| Compound | Space group | Functional | Crystallographic density D_x [g/cm3] | Cohesive energy of the solid [eV per atom] | Fermi-level density of states [per eV per atom] |
|---|---|---|---|---|---|
| ordered K1.5Li2.5Bi | P-3m1 | r²SCAN+rVV10 | 2.77 | 2.05 | 0.198 |